## Mo(111) with adsorbed MoOF$_3$
rev-vdW-DF2 results
remark: some starts fell apart, so it may be short-lived
adsorption zero-point energy difference, adsorbed minus free state: 0.02 eV
q$_{Bader}$(ads): -2.01 e
work-function difference between the surface with and without the adsorbate, one adsorbate per 1.2 nm²: 0.47 eV
highest harmonic vibrational frequency of the adsorbate: 536 cm-1